hydroxylated monoclinic HfO2(-111) surface (2.3 terminal OH/nm², 2.3 bridging OH/nm²), surface O atom (bonded to H and Hf, and to Cu of the adsorbate; 0.1 Å above the adsorbate-free surface's top heavy atom) beside the adsorbed product of the step O-H* + Cu(hfac)(vtms) → O-Cu(vtms)* + Hhfac (vtms = vinyltrimethylsilane), adsorbed at an areal density of 0.76/nm²; r2SCAN+rVV10 (remark: the product may have lower forms); d_O-H: 0.96 Å; d_O-Hf: 2.11 Å; length of the O-Cu bond to the adsorbed species: 1.96 Å